calciotantite (CaTa4O11) was studied in r²SCAN, where its E_f equals -3.21 eV per atom.
Within r²SCAN, the (11-20) RbScTe2 surface [R-3m, no. 166] (slab thickness = 4.3 Å) is found to have a surface formation energy of 0.24 J/m^2.
Within rev-vdW-DF2, a (101)-cut slab of Y5RuAg4 (around 10 Å in thickness, indices relative to the ordered structure's axes, outermost Ag exchanged for Cu) is found to have a work function φ of 3.63 eV.
Within r²SCAN, the neutral Vac_O defect (site 3 of 4) in MgZn6O7 [Imm2, no. 44] (periodic cell with 28 atoms) is found to have a computed largest E_g near the Fermi energy of 1.560 eV and a computed HOMO-LUMO energy gap ΔE_HL of 1.560 eV.
Within r²SCAN, ZrTa2WC4 [C2/m] is found to have a theoretical density of 12.57 g cm⁻³, a mean NN distance of 2.210 angstrom, an a of 10.53 angstrom, a unit-cell edge length b of 3.168 angstrom, a cell parameter along the c axis of 5.508 angstrom and a β (conventional cell) of 99.99 degrees.
The neutral In_i defect in In2GaAl3P6 [Pm, no. 6] (pure-element reservoirs, 24-atom supercell) was studied in MACE-MPA-0 (machine-learned potential), where its formation energy equals 2.98 eV.
Within PBEsol, the neutral Vac_Si defect in Li2SiO3 [Cmc21, no. 36] (pure-element reservoirs, 36-atom supercell) is found to have a formation energy of 11.35 eV.
Within HSE06, a vanadium atom occupying a zirconium lattice site in SrLa2ZrO6 [R3, no. 146] (1 in every 4 substituted) is found to have an energy of substitution of 3.44 eV.